Computed values

Q: What does DFT (PBEsol) give for Ge_Ni (q = 0) (next to 6 Ga, 1 Ge and 6 Ni) in rhombohedral Ga3GeNi4 in R3, no. 146 (32-atom supercell, elemental reference states)?
A: The formation energy is 2.79 eV.

Task: estimate the DFT (PBEsol) result for Ag_Au (q = 0) in hexagonal Ag2Au3Bi3 in P63/mcm, no. 193 (32-atom supercell, elemental reference states).
Answer: formation energy 0.18 eV

Q: What does PET-OMAD-S (machine-learned potential) give for Va_N (q = 0) (site 2 of 2) in trigonal N4Y3Zr2 in P-3m1, no. 164 (36-atom supercell, elemental reference states)?
A: The formation energy is 3.92 eV.

Task: estimate the r2SCAN meta-GGA result for Va_Al (q = 0) (site 2 of 6) in monoclinic Al3N2P in Cm, no. 8 (36-atom supercell, elemental reference states).
Answer: formation energy 4.77 eV

Task: estimate the r²SCAN+D3(BJ) result for Va_S (q = 0) (site 1 of 8) in trigonal S8Sn3Ti in P3m1, no. 156 (48-atom supercell, elemental reference states).
Answer: formation energy 2.34 eV

Task: estimate the HSE06 hybrid DFT result for I_i (q = 0) in monoclinic HgI4SnTl2 in C2/m, no. 12 (24-atom supercell, elemental reference states) (remark: doubtful: it includes the strain energy of another functional's geometry).
Answer: formation energy 0.46 eV

Q: What does HSE06 hybrid DFT give for Va_N (q = 0) (site 2 of 2) in trigonal CGa4N3Zr8 in P-3m1, no. 164 (48-atom supercell, elemental reference states) (remark: doubtful: it includes the strain energy of another functional's geometry)?
A: The formation energy is 4.55 eV.

Task: estimate the SG4 result for H_i (q = 0) in monoclinic Se10Sn3Zr2 in C2/m, no. 12 (30-atom supercell, elemental reference states) (remark: doubtful: it includes the strain energy of another functional's geometry).
Answer: formation energy 0.40 eV

Q: What does MACE-MPA-0 (machine-learned potential) give for Va_O (q = 0) (site 1 of 3) in Ruddlesden-Popper Al2O7Sm2Sr (48-atom supercell, elemental reference states)?
A: The formation energy is 6.88 eV.

Task: estimate the r2SCAN meta-GGA result for Va_Al (q = 0) (site 1 of 3) in rhombohedral Al3As3Ga4P4 in R3m, no. 160 (42-atom supercell, elemental reference states).
Answer: formation energy 5.54 eV

Task: estimate the r²SCAN+D4 result for a neutral As-on-P antisite (site 4 of 7) in Ga8P7As in P1 (32-atom cell, from the pure elements) (remark: doubtful: it includes the strain energy of another functional's geometry).
Answer: formation energy 0.16 eV

Task: estimate the HSE06 hybrid DFT result for Va_La (q = 0) in hexagonal BaLaTe2 in P63/mmc, no. 194 (32-atom supercell, elemental reference states) (remark: doubtful: it includes the strain energy of another functional's geometry).
Answer: formation energy 1.95 eV

Q: What does MS0 give for Va_Ag (q = 0) in tetragonal Ag2FePd9 in P4/mmm, no. 123 (24-atom supercell, elemental reference states) (remark: doubtful: it includes the strain energy of another functional's geometry)?
A: The formation energy is 1.34 eV.

Task: estimate the HSE06 hybrid DFT result for a neutral Au-on-La antisite in LaCuAuGe2 in I-4m2 (25-atom cell, from the pure elements) (remark: doubtful: it includes the strain energy of another functional's geometry).
Answer: formation energy 4.95 eV

Q: What does r2SCAN meta-GGA give for Mg_Ga (q = 0) (4-fold site) in monoclinic Ga4MgO8Zn in C2/m, no. 12 (28-atom supercell, elemental reference states)?
A: The formation energy is 0.25 eV.

Q: What does r2SCAN meta-GGA give for Va_Cu (q = 0) (7-fold site) in trigonal AsCuMg in P3m1, no. 156 (54-atom supercell, elemental reference states)?
A: The formation energy is -0.66 eV.